First-principles data

Crystal  Symmetry  Method  B/G ratio  Longitudinal sound velocity [km s⁻¹]  Shear-wave speed c_s [km s⁻¹]  Debye-averaged speed of sound [km s⁻¹]  Characteristic Debye temperature Θ [K]  κ_ph,min [W m⁻¹ K⁻¹]
AlInIrO6  P-31c  r²SCAN  2.12  6.40  3.44  3.84  516  1.5
Ba2S2Te2Zr  I4/mmm  r²SCAN+rVV10  1.88  4.10  2.29  2.55  240  0.48